Computed values

hafnium zirconium titanium nitride HfZrTi₂N₄ [Cm], uniaxially strained by +3% along [010], zero transverse strain; PET-MAD-S 1.6 (machine-learned potential); E(ε) − E(0): 11.50 meV per atom; uniaxial stress (tension positive): 11.13 GPa
indium gallium aluminum arsenide InGa₂AlAs₄ [P4̄m2], uniaxial strain ε = -3.6% along [100]; PET-OMAD-S+D3(BJ) (machine-learned potential); E(ε) − E(0): 8.846 meV per atom; uniaxial stress (tension positive): -3.453 GPa
zirconium iodide ZrI₄ [P2/c], uniaxial strain ε = -2.4% along [100]; PET-OMAD-S+D3(BJ) (machine-learned potential); E(ε) − E(0): 1.739 meV per atom; uniaxial stress (tension positive): -0.653 GPa
hexagonal Ge₂Sb₂Te₅ [P3̄m1], uniaxial strain ε = -1% along [11̄00]; rev-vdW-DF2; E(ε) − E(0): 0.601 meV per atom; uniaxial stress (tension positive): -0.633 GPa
ordered Sn₀.₁₂₅Si₀.₈₇₅ [P4̄3m], uniaxially strained by +1.5% along [110], zero transverse strain; DFT (PBEsol); E(ε) − E(0): 2.369 meV per atom; uniaxial stress (tension positive): 2.329 GPa
sodium lithium niobium oxide NaLiNb₂O₆ [R3], ε_biax = -1% in the (112̄0) plane; DFT (PBEsol); E(ε) − E(0): 1.814 meV per atom; mean in-plane normal stress in the tension-positive convention: -2.391 GPa
α-cristobalite GeO2 [P41212], +1.2% biaxial strain in the (001) plane; DFT-LDA; E(ε) − E(0): 0.620 meV per atom; mean in-plane normal stress in the tension-positive convention: 0.512 GPa
GeSb₂Se₂Te₂, 2D sheet, uniaxial strain εyy = +2%, y in-plane and ⊥ shortest lattice vector; rVV10; E(ε) − E(0): 1.976 meV per atom; uniaxial membrane stress (negative in compression): 1.453 N/m
Ge2Bi2SeTe4 [Cm], +2% biaxial strain in the (001) plane; DFT (PBEsol); E(ε) − E(0): 5.792 meV per atom; mean in-plane normal stress in the tension-positive convention: 1.557 GPa
rhombohedral BiFeO₃ [R3c], biaxially strained by -4.5% in the (0001) plane, cell otherwise fixed; PET-OMat-S (machine-learned potential) (remark: not the ground state); E(ε) − E(0): 59.82 meV per atom; mean in-plane normal stress in the tension-positive convention: -17.83 GPa
gallium aluminum phosphide Ga₅AlP₆ [Cm], biaxially strained by +4.5% in the (001) plane, cell otherwise fixed; MACE-MPA-0 (machine-learned potential); E(ε) − E(0): 47.50 meV per atom; mean in-plane normal stress in the tension-positive convention: 7.273 GPa
Cd3Hg3S5Se [P3m1], -3% biaxial strain in the (0001) plane, other dimensions held; r2SCAN meta-GGA; E(ε) − E(0): 21.27 meV per atom; mean in-plane normal stress in the tension-positive convention: -4.372 GPa
Zn2As2O7 [C2/m], +1.2% biaxial strain in the (010) plane; MACE-MPA-0 (machine-learned potential); E(ε) − E(0): 1.677 meV per atom; mean in-plane normal stress in the tension-positive convention: 1.780 GPa
ordered W₀.₅Mo₀.₅S₂, 2D sheet, uniaxial strain εyy = +2%, y in-plane and ⊥ shortest lattice vector; DFT (PBEsol); E(ε) − E(0): 4.620 meV per atom; uniaxial membrane stress (negative in compression): 2.654 N/m
intermetallic PtNiAl₂ [Pmn2₁], biaxially strained by -3% in the (100) plane, cell otherwise fixed; SevenNet-0 (machine-learned potential); E(ε) − E(0): 25.16 meV per atom; mean in-plane normal stress in the tension-positive convention: -10.32 GPa
ordered In₀.₈Al₀.₂P [R3m], biaxially strained by -3% in the (0001) plane, cell otherwise fixed; PET-OMat-S (machine-learned potential); E(ε) − E(0): 23.16 meV per atom; mean in-plane normal stress in the tension-positive convention: -5.229 GPa
In₃GaTe₂Se₂ [P3m1], ε_biax = +2.4% in the (0001) plane; PET-OMAD-S+D3(BJ) (machine-learned potential); E(ε) − E(0): 7.362 meV per atom; mean in-plane normal stress in the tension-positive convention: 1.614 GPa
ordered Hf₀.₅Ti₀.₅S₂ [P3̄m1], ε_biax = +1% in the (0001) plane; optB88-vdW; E(ε) − E(0): 1.935 meV per atom; mean in-plane normal stress in the tension-positive convention: 1.604 GPa
NiSi2 [Fm-3m], -3% uniaxial strain along [001]; PET-OMAD-S (machine-learned potential); E(ε) − E(0): 4.702 meV per atom; uniaxial stress (tension positive): -3.832 GPa
intermetallic Fe₂PtNi [Pmmm], ε_biax = +1.5% in the (010) plane; PET-OMat-S (machine-learned potential); E(ε) − E(0): 3.828 meV per atom; mean in-plane normal stress in the tension-positive convention: 3.079 GPa
Ti₂InC MAX phase, uniaxial strain ε = +2.25% along [112̄0]; PET-MAD-S 1.6 (machine-learned potential); E(ε) − E(0): 5.289 meV per atom; uniaxial stress (tension positive): 5.069 GPa
Sr2BN2Br [R-3m], -3% biaxial strain in the (0001) plane; DFT (PBEsol); E(ε) − E(0): 12.10 meV per atom; mean in-plane normal stress in the tension-positive convention: -3.045 GPa
Ni3AgCu2Sn2 [Cmmm], -0.8% biaxial strain in the (100) plane; DFT (PBE); E(ε) − E(0): 0.857 meV per atom; mean in-plane normal stress in the tension-positive convention: -1.228 GPa
ordered PtGe₀.₂₅Si₀.₇₅ [Pmc2₁], uniaxial strain ε = -2% along [010]; r2SCAN meta-GGA; E(ε) − E(0): 3.869 meV per atom; uniaxial stress (tension positive): -3.716 GPa
ordered Sn₀.₇₅Si₀.₂₅ [P4̄m2], uniaxial strain ε = +0.8% along [110]; PBEsol+D3(BJ); E(ε) − E(0): 0.286 meV per atom; uniaxial stress (tension positive): 0.400 GPa
cerium cadmium copper oxide CeCdCuO₄ [I4mm], uniaxial strain ε = +0.5% along [110]; SevenNet-0 (machine-learned potential); E(ε) − E(0): 0.236 meV per atom; uniaxial stress (tension positive): 1.175 GPa
SiC₃ [R3m], biaxially strained by +1.5% in the (0001) plane, cell otherwise fixed; MEAM (force field); E(ε) − E(0): 6.323 meV per atom; mean in-plane normal stress in the tension-positive convention: 9.021 GPa
tantalum nitride Ta₄N₅ [I4/m], ε_biax = -2% in the (110) plane; SevenNet-l3i5 (machine-learned potential); E(ε) − E(0): 15.38 meV per atom; mean in-plane normal stress in the tension-positive convention: -11.19 GPa
brookite TiO₂, ε_biax = -1.5% in the (100) plane; GFN1-xTB (tight binding); E(ε) − E(0): 3.006 meV per atom; mean in-plane normal stress in the tension-positive convention: -3.444 GPa
BiFe2AlO6 [R3], -3% biaxial strain in the (0001) plane; MACE-MPA-0 (machine-learned potential); E(ε) − E(0): 16.40 meV per atom; mean in-plane normal stress in the tension-positive convention: -5.744 GPa
In₃Sb₂As [P3m1], [0001]–[112̄0] shear strain: +0.75%; RPBE; E(ε) − E(0): 0.115 meV per atom; shear stress σs: 0.136 GPa
intermetallic Co₃Pt₂Ni₃ [Pm], uniaxial strain ε = +4.5% along [010]; EAM (force field); E(ε) − E(0): 9.367 meV per atom; uniaxial stress (tension positive): 5.106 GPa